Computed values

DFT (PBE) gives hexagonal LaAuGe (P63mc) a ΔE_f of -0.89 eV/atom.